Simulation summary

amorphous In-Ga-Zn oxide (In:Ga:Zn = 1:3:2), Ga atom (bonded to 4 O; 2.86 Å from the defect) at interstitial H (charge -1; as a hydroxyl; nearest metals Ga at 2.4 Å, Zn at 2.7 Å, Ga at 2.9 Å, In at 3.1 Å and In at 3.2 Å) by DFT-r2SCAN (remark: such values missed their lab check; a learned potential made the glass; metals trap two of the electrons, and in HSE06 such forms are almost never as stable as charge +1; includes a lasting rearrangement of the glass) → gallium-71 quadrupolar coupling C_Q -16.6 MHz, quadrupole asymmetry parameter η 0.61
nickel monoaluminide [Pm$\bar{3}$m], free-standing (110) slab, 3.04 nm thick,, slab of 15 atomic layers, ordered O adlayer (8.6 atoms/nm²) on the top surface, 300 K, transport along [001] by PBEsol on rescaled r2SCAN geometries (remark: not checked against measurements) → conductance per unit width in the ballistic limit (Fermi energy shifted by -0.2 eV) 32.1 G₀/nm, conductance per unit width in the ballistic limit (Fermi energy shifted by -0.1 eV) 32.5 G₀/nm, conductance per unit width in the ballistic limit (Fermi energy shifted by +0.1 eV) 30.9 G₀/nm, conductance per unit width in the ballistic limit (Fermi energy shifted by +0.2 eV) 30.7 G₀/nm
Er on the Al site at the 180° domain boundary on the (10$\bar{1}$0) plane in wurtzite AlN, IDB*-type inversion domain wall (zigzag), defect in the 0 charge state, areal defect density 1/93 Å⁻², flat-wall migration by r2SCAN+rVV10 (remark: not checked against measurements) → barrier to the wall stepping through the defect in the more favorable direction 3.249 eV, energy barrier for the domain wall to step through the defect in the harder direction 3.370 eV, ΔE$_{barrier}$ for the DW to pass the defect, overall, easier direction 3.338 eV, highest overall energy barrier for domain-wall motion past the defect in the harder direction 3.370 eV, ΔE‡ for motion of the undefected domain wall, same area of wall 3.109 eV
titanium disilicide [Fddd], vacancy-mediated migration of ruthenium, substitutional on the Ti site, paired with a Ti vacancy, a < b < c setting, chemical potentials limited by the elemental phases or spontaneous vacancy formation, competing compounds neglected by RPBE on r2SCAN geometries (remark: the same calculation in r2SCAN missed its lab check; an upper bound; diffusion in real samples may be far faster) → activation energy of diffusion with equilibrium vacancies, Ti-rich 7.41 eV, activation energy of diffusion with equilibrium vacancies, Si-rich 5.86 eV
the gas-phase reaction TeF → Te + F by PBE0-D3(BJ) (remark: spin-orbit coupling is treated only roughly) → DH_298 (bond dissociation enthalpy) 338.8 kJ/mol, reaction entropy at a temperature of 298 K and a pressure of 1 bar 100 J/(mol K)
shorted metal-ferroelectric-metal structure of Pca2_1 Hf$_{0.5}$Zr$_{0.5}$O$_{2}$(111) with Ru(0001) as top and bottom electrodes, 6 cation planes thick, ordered alloy, hcp Ru strained to fit the film, abrupt single-domain model, polarization counted from cubic fluorite, with W in place of all the outermost cations and 1 O added for each outermost cation at its top interface, polarized toward the top interface, at the interface that the polarization points toward by r2SCAN+rVV10 (remark: not checked against measurements; the film became distorted at an interface; the film reconstructed here) → vertical distance between the outermost film cations and the electrode's surface plane 3.54 Å, buckling of the interfacial electrode plane 0.12 Å, Bader charge per unit area of the electrode half nearer the interface 3.39 e/nm², mean O Bader charge (outermost O sites of the film) -0.94 e, maximum protrusion of film oxygen beyond the film's outermost cations 1.72 Å
SiN* on Al/Ir-terminated IrAl(110) by rev-vdW-DF2 → total net Bader charge summed over the adsorbate atoms -0.82 e, Δφ on adsorption at 1.02 nm² per adsorbate -0.13 eV, highest-frequency harmonic mode of the adsorbate 702 cm⁻¹
NH$_{2}$/NH$_{3}$-terminated AlN(0001) (3:1, one ligand on every top Al) after NH$_{2}$-to-Cl exchange at 6.0 sites/nm², reaction NH2(surface) + 1/2 Cl2(g) → Cl(surface) + 1/2 N2(g) + H2(g), cell area 1.00 nm² by HSE06//r2SCAN+rVV10 (remark: not checked against measurements; a rebuilt layer, which a real surface needn't reach; the polar slab has an unscreened field) → average reaction energy from zero to this coverage -0.78 eV
the reaction cyclo[C(CHC)CCHCHCH]* → cyclo[C(CHC)CCCHCH]* + H* on Rh(211) by rev-vdW-DF2 → d$_{TS}$(C-H), breaking bond 1.57 Å, rigid-slab imaginary frequency at the first-order saddle point, given as a positive number 794 cm⁻¹, q$_{ads}$(TS), net Bader charge -0.80 e, zero-point energy correction to the forward activation energy -0.16 eV
vacancy-compensated Er-doped Pca2₁ ZrO$_{2}$, Er on 6.25% of cation sites and vacancies on 1.56% of O sites, no applied stress, one quasirandom Zr$_{30}$Er$_{2}$O$_{63}$ supercell, single-domain homogeneous reversal by way of the T phase (P4_2/nmc) by DFT-PBEsol (remark: not checked against measurements) → ferroelectric switching barrier 30.1 meV per formula unit, relative energy of the reversed state (initial state = 0, dopants not redistributed) 11.5 meV per formula unit, P$_{s}$ along c (ΔP/2) 49.1 μC cm⁻²
the gas-phase dissociative ionization e⁻ + GeMe(CF3) → Ge(CF3)⁺ (rearranged) + CH3 + 2 e⁻ by ωB97M-V//ωB97X-D3(BJ) (remark: not checked against measurements) → E$_{th}$ (thermochemical, 0 K) 10.02 eV
aqueous Si-O scission with NH$_{2}$O⁻ as the etching species (Si(OH)F$_{2}$-OSiH$_{3}$ cluster for SiO$_{2}$), 1 M etchant, 3 more waters treated explicitly, associative channel, distinct from the lowest-lying path found by DLPNO-CCSD(T)/CBS//B3LYP-D4 plus ωB97M-V/SMD solvation (remark: this method missed its lab check) → overall free-energy barrier ΔG‡ (25 °C, largest climb from the reactants or any earlier minimum) 96.2 kJ/mol